Calculated properties

intermediate along the gas-phase pathway WF₆ + Si(NH₂)(OSiH₃)₃ → W(NH₂)F₅ + SiF(OSiH₃)₃, singlet, with both the old and the new bonds; second reactant: a molecular model of an amino group on oxide; surface modeled: silicon oxynitride by r2SCAN-D4//ωB97X-D3(BJ) (remark: not checked against measurements) -> relative enthalpy at 298 K (vs. separated reactants) 27.2 kJ mol⁻¹
adsorbed CoCl₂ on CoAl(110) (mixed Al/Co termination, H precoverage 6.6 nm⁻²), lateral cell area: 0.91 nm² by rev-vdW-DF2 -> adsorbate net charge from Bader charge analysis -0.95 e, work-function difference between the surface with and without the adsorbate 0.25 eV, highest-frequency harmonic mode of the adsorbate 337 cm-1
single Sb adatom at a type-A step edge (square microfacet) of Ni(111) by transition-state theory on r2SCAN+rVV10 with RPBE's prefactor (remark: this method missed its lab check on barriers; the prefactor is assumed, and may be tenfold off) -> exchange-mediated step-descent rate per path, 25 °C 860000 s⁻¹, exchange-mediated step-descent rate per path, 100 °C 1.6e+07 s⁻¹, exchange-mediated step-descent rate per path, 250 °C 4.3e+08 s⁻¹, exchange-mediated step-descent rate per path, 400 °C 2.7e+09 s⁻¹
glassy Ga₂O₃, O atom (bonded to 3 Ga; 2.94 Å from the defect) at an O vacancy (charge +2; the missing O was bonded to 3 Ga; nearest metals Ga at 1.8 Å, Ga at 2.1 Å, Ga at 2.4 Å, Ga at 2.8 Å and Ga at 3.3 Å) by LAK on r2SCAN geometries (remark: such values missed their lab check; a learned potential made the glass; the structure isn't a minimum in HSE06; includes a lasting rearrangement of the glass; the sign means little, as η is near 1) -> ¹⁷O quadrupole coupling constant (C_Q) 4.26 MHz
reaction Ru(EtCp)2(g) + 1/2 [Al(N(CH3)2)3]2(g) → RuAl(s) + 2 cyclo[C(CHCH3)CHCHCHCH](g) + 3 CH3NCH2(g) + 5/2 H2(g) by rev-vdW-DF2 (remark: this method missed its lab check, putting depositions too far uphill) -> ΔEel for the reaction 6.47 eV, Gibbs reaction energy at 200 °C, all gases at 1 bar each 0.99 eV, Gibbs reaction energy at 300 °C, all gases at 1 bar each 0.03 eV, Gibbs reaction energy at 400 °C, all gases at 1 bar each -0.94 eV
InGaZnO4 (P2/m), Ga on Zn's site next to Zn on Ga's site, with its cations ordered, net spin 1 μB at charge +1 and 0 μB at charge 0, in a metastable form at charge 0 by r2SCAN (remark: one charge would lose its carrier to a band; from an extrapolated curve; such values missed their lab check) -> relaxation energy in charge state +1, from the equilibrium geometry of charge state 0 0.35 eV, mean number of phonons emitted (Huang–Rhys factor) on relaxing in charge state +1 from the charge 0 geometry 7.0
non-crystalline HfO₂ layer over a non-crystalline InGaZn₄O₇ underlayer, Zn atom (bonded to 3 O at 1.99 to 2.06 Å and 1 N at 2.00 Å; bonded to the added N; 7.0 Å into the amorphous InGaZn4O7 from the interface) at N on O's site with added H (charge 0; 6.8 Å into the amorphous InGaZn4O7 from the interface) in a stack by PBEsol ΔSCF on HSE06 geometries (remark: atoms' shifts narrowly missed their lab check; one small model of the interface) -> Zn 2p chemical shift from the average binding energy in the bulk-like region of the amorphous InGaZn₄O₇ in the absence of the defect -0.10 eV, initial-state Zn 2p CLS vs. the mean line of the defect-free a-InGaZn₄O₇ interior 0.01 eV, total minus initial-state Zn 2p BE shift, both measured from the mean line inside the amorphous InGaZn₄O₇ with the defect absent -0.11 eV
cubic Sc2O3 (Ia-3), Ni on Sc's site, on the 8a site with 6 O neighbours at a mean 2.12 Å, with the pure elements as reservoirs by HSE06 (remark: a hybrid suits this metal reservoir poorly; not checked against measurements) -> defect formation energy at mid-gap 6.27 eV, energetically most favorable charge state, Fermi level halfway between VBM and CBM -1 e, E_f(q = +3, EF = E_VBM) 6.01 eV, E_f(q = +1, EF = E_VBM) 6.39 eV, E_f(q = 0, EF = E_VBM) 7.62 eV, E_f(q = -1, EF = E_VBM) 9.13 eV